Computed values

DFT-PBEsol run on TiTaAu (#129) finished: ab-plane ρ × λ = 7.777 10⁻¹⁶ Ω m², ρ_0λ along c = 17.22 10⁻¹⁶ Ω m², ν_H = 0.330, isotropic aggregate V_P = 4.344 km/s, polycrystalline transverse sound velocity = 2.189 km/s, Debye temperature from elastic wave velocities = 285.3 K